Calculated properties

Within r2SCAN meta-GGA, orthorhombic germanium monosulfide is found to have a cohesive energy of 3.67 eV/atom. Measurements on GeS (Pnma) find a cohesive energy of 715 kJ/mol (heats of formation).